First-principles data

| Compound | Symmetry | Theory | Result |
|---|---|---|---|
| Ba2IrPtSn4 | Amm2, #38 | r2SCAN | mean Bader charge on barium atoms 1.25 e; mean Bader charge on iridium atoms -1.41 e; mean Bader charge on platinum atoms -1.38 e; mean Bader charge on tin atoms 0.07 e |
| Li4Fe5Sb3O16 | Cm | r²SCAN+U | mean Bader charge on lithium atoms 0.90 e; mean Bader charge on iron atoms 1.74 e; mean Bader charge on antimony atoms 2.99 e; mean Bader charge on oxygen atoms -1.33 e |
| Ni4Cu4Ga | I4/mmm, #139 | r2SCAN | mean Bader charge on nickel atoms -0.07 e; mean Bader charge on copper atoms -0.02 e; mean Bader charge on gallium atoms 0.36 e |
| LaYIrZn | F-43m, #216 | r2SCAN | mean Bader charge on lanthanum atoms 1.30 e; mean Bader charge on yttrium atoms 1.61 e; mean Bader charge on iridium atoms -2.16 e; mean Bader charge on zinc atoms -0.75 e |
| LaMgSn2 | P4/mmm, #123 | r2SCAN | mean Bader charge on lanthanum atoms 1.21 e; mean Bader charge on magnesium atoms 1.25 e; mean Bader charge on tin atoms -1.23 e |
| Rh2Ir2Pt | P-3m1, #164 | r2SCAN | mean Bader charge on rhodium atoms 0.12 e; mean Bader charge on iridium atoms -0.03 e; mean Bader charge on platinum atoms -0.17 e |
| NiAl3 | P42/n, #86 | r2SCAN | mean Bader charge on nickel atoms -3.82 e; mean Bader charge on aluminum atoms 1.27 e |
| TlLaCdSe3 | Cmcm, #63 | r²SCAN+rVV10 | mean Bader charge on thallium atoms 0.61 e; mean Bader charge on lanthanum atoms 1.84 e; mean Bader charge on cadmium atoms 0.63 e; mean Bader charge on selenium atoms -1.03 e |